Simulation summary

Calculations on Ag2InBS4 (#82) with DFT (PBEsol) (remark: doubtful) yield an average ε∞ of 8.212, a lattice thermal conductivity (κxx + κyy + κzz)/3 at 300 K of 0.852 W m-1 K-1, a phonon thermal conductivity perpendicular to the c-axis at 300 K of 0.905 W m-1 K-1, a lattice contribution to the c-axis thermal conductivity at 300 K of 0.745 W m-1 K-1, a mean phonon thermal conductivity κph at 300 K, excluding phonon-isotope scattering of 0.858 W m-1 K-1 and an orientationally averaged refractive index in the long-wavelength limit of 2.866.

Calculations on ordered AlP0.5As0.25Sb0.25 (#25) with DFT (PBEsol) (remark: doubtful) yield an average ε∞ of 9.777, a lattice thermal conductivity (κxx + κyy + κzz)/3 at 300 K of 28.44 W m-1 K-1, a mean phonon thermal conductivity κph at 300 K, excluding phonon-isotope scattering of 28.88 W m-1 K-1 and an orientationally averaged refractive index in the long-wavelength limit of 3.127.

Calculations on NaO2Cl (C2/c) with GAM yield an average ε∞ of 2.579 and an orientationally averaged refractive index in the long-wavelength limit of 1.606.

With HLE16, we obtain for Au2ZnSiSe4 (I-4) (remark: doubtful) an average ε∞ of 7.481 and an orientationally averaged refractive index in the long-wavelength limit of 2.735.